Calculated properties

MnHf4 (I4/m) was studied in r2SCAN, where its energy of formation equals 0.02 eV per atom. NpTlRbBr6 (P-31c) was studied in r2SCAN+rVV10, where its mean electron mass equals 14.00 electron masses. Within r2SCAN+rVV10, Pt2PaCsSb2 (P-3m1) is found to have a mean interband ε2 from 800 to 2500 nm of 13. Within r2SCAN, LaCu2Ga2 (P4/nmm) is found to have a reflectance (450 nm) of 48 %, a reflectance (550 nm) of 53 %, a reflectance (633 nm) of 59 % and a reflectance (650 nm) of 62 %. Ta4GeC2S (P-6m2) was studied in r2SCAN, where its interband ε2 (0.5 eV) equals 44, its interband ε2 (0.75 eV) equals 45, its interband ε2 (1 eV) equals 33, its interband ε2 (1.25 eV) equals 36, its interband ε2 (1.5 eV) equals 44 and its interband ε2 (2 eV) equals 21. Within r2SCAN, Ag4MgSc5 (P4/mmm) is found to have a reflectance (450 nm) of 40 %, a reflectance (550 nm) of 41 %, a reflectance (633 nm) of 49 % and a reflectance (650 nm) of 51 %. Within r2SCAN, KCr5Se8 (C2/m) is found to have an elastic constant (C46) of 7.9 GPa. Ti2AuN (P63/mmc) was studied in r2SCAN, where its quadrupole coupling size (N) equals 0.153 MHz and its highest NQR line (N) equals 0.115 MHz. Within r2SCAN, Au3IrLa2Ge4 (P4mm) is found to have a nearest neighbours (Ir–Ge) of 2.42 Å, a nearest neighbours (Au–Ge) of 2.50 Å, a nearest neighbours (La–Ge) of 3.32 Å and a nearest neighbours (La–Au) of 3.38 Å. Al2Rh3Sc (P-3m1) was studied in r2SCAN, where its resistivity times mean free path along worst axis equals 42.5 ×10⁻¹⁶ Ω m². BaHgSe2O6 (R-3) was studied in r2SCAN, where its computed least direct gap equals 3.08 eV and its computed band gap with spin-orbit coupling equals 2.88 eV. Within r2SCAN, NiCu6GeS8 (F-43m) is found to have a log moment slope with log volume of 6.31 and a hydrostatic bulk modulus of 87.4 GPa. Within r2SCAN+rVV10, HgPbTl2Cl4 (C2/m) is found to have a volume of 29.5 Å³ per atom. Ga4Cu2NiY (R-3m) was studied in r2SCAN, where its field gradient Vzz (Cu) equals -0.07 ×10²¹ V/m², its field gradient's asymmetry (Cu) equals 0.00, its quadrupole coupling size (Cu) equals 0.388 MHz and its highest NQR line (Cu) equals 0.194 MHz. Within r2SCAN, ZnPd3 (Pm-3m) is found to have a plasma frequency of 6.02 eV, a rms Fermi velocity of 4.47 ×10⁵ m/s and a resistivity times mean free path of 7.35 ×10⁻¹⁶ Ω m². Within r2SCAN+rVV10, BiSnBa2P (P21/m) is found to have a bulk modulus of 28 GPa. Within r2SCAN, Ba3ZrTi2O9 (P-3m1) is found to have a bulk modulus of 174 GPa. Within HSE06, Ruddlesden–Popper Ti3Gd2Na2O10 is found to have a computed band gap of 3.67 eV. Within r2SCAN, ZnIr2Sc4 (R-3m) is found to have a unscreened plasma energy of free electrons of 3.78 eV, a least unscreened plasma energy over polarisations of 3.55 eV, a lowest plasmon of 13.25 eV, a sunlight absorbed by an opaque piece of 50 %, a daylight through a 10 nm film of 33 % and a width of hyperbolic range of 0.00 eV. Within r2SCAN, ZnRh2Ti (Fm-3m) is found to have an interband ε2 (0.5 eV) of 66, an interband ε2 (0.75 eV) of 55, an interband ε2 (1 eV) of 44, an interband ε2 (1.25 eV) of 36, an interband ε2 (1.5 eV) of 30 and an interband ε2 (2 eV) of 17. Nd5LaN6 (C2/m) was studied in r2SCAN, where its energy of formation equals -1.58 eV per atom. InAu4MgSc2 (R-3m) was studied in r2SCAN, where its volume equals 18.8 Å³ per atom. Within r2SCAN+U, VRaSi2O7 (I4/mmm) is found to have a nearest neighbours (Si–O) of 1.61 Å, a nearest neighbours (V–O) of 1.61 Å and a nearest neighbours (Ra–O) of 3.01 Å. Within r2SCAN, SnGa3Au7 (C2/m) is found to have a states at the Fermi level per eV per atom of its element (Au 5d) of 0.083, a states at the Fermi level per eV per atom of its element (Ga 4s) of 0.073, a states at the Fermi level per eV per atom of its element (Ga 4p) of 0.34, a states at the Fermi level per eV per atom of its element (Sn 5s) of 0.068 and a states at the Fermi level per eV per atom of its element (Sn 5p) of 0.57. Within r2SCAN+U, PuTl2Cl6 (P21/c) is found to have a site moments (Pu) of 3.87 μB. Ca2CoIr3Ga4 (P-4m2) was studied in r2SCAN, where its quadrupole coupling size (Co) equals 104 MHz and its highest NQR line (Co) equals 22.2 MHz. Within r2SCAN+U, SrAgCrF6 (P21/c) is found to have an energy of formation of -3.06 eV per atom. MoNb4Ta3 (P4/mmm) was studied in r2SCAN, where its nearest neighbours (Nb–Mo) equals 2.80 Å and its nearest neighbours (Ta–Nb) equals 2.84 Å. Pt3IrMg4 (P4/mmm) was studied in r2SCAN, where its plasma frequency equals 5.74 eV, its rms Fermi velocity equals 10.2 ×10⁵ m/s, its resistivity times mean free path equals 16.2 ×10⁻¹⁶ Ω m², its lowest plasma frequency equals 5.42 eV, its highest plasma frequency equals 5.89 eV and its resistivity times mean free path along best axis equals 15.5 ×10⁻¹⁶ Ω m². Within r2SCAN, TiCu3S4 (P-43m) is found to have a shear modulus of 16.2 GPa, a Young's modulus of 42.6 GPa, a Poisson ratio of 0.32, a density of 3.77 g/cm³, a hydrostatic bulk modulus of 38.8 GPa and a universal anisotropy index of 2.1. Within r2SCAN+rVV10, TaRb3Te2S2 (Fmm2) is found to have a field gradient Vzz (Ta) of -8.77 ×10²¹ V/m², a field gradient's asymmetry (Ta) of 0.39, a quadrupole coupling size (Ta) of 673 MHz, a highest NQR line (Ta) of 142 MHz, a field gradient Vzz (Te) of -8.44 ×10²¹ V/m² and a field gradient's asymmetry (Te) of 0.86. Au8Ag3Sr (R3m) was studied in r2SCAN, where its states at the Fermi level per eV per atom of its element (Sr 4d) equals 0.27, its states at the Fermi level per eV per atom of its element (Ag 4d) equals 0.021 and its states at the Fermi level per eV per atom of its element (Au 5d) equals 0.062.